HSE06 on r2SCAN+rVV10 geometries run on a free-standing (100) film of 6 cation layers cut from brookite (Pbca) TiO2, indexed on a 9.2 × 5.4 × 5.1 Å cell, with 1 × (O replaced by 2 F) on each face per 28 Å² cell (remark: not checked against measurements; these methods wrongly put other TiO2 phases below rutile) finished: energy relative to the bulk rutile (P42/mnm) phase and free HF and H2O at 0 K = -19.5 meV per cation, bulk transformation energy from rutile (P42/mnm) to the polymorph from which the slab was cut = -41.7 meV per cation